DFT-PBEsol predicts that Al2ScPd2 (space group C2/m) has an average nearest-neighbor distance at the 14-coordinate Al site of 3.066 Å.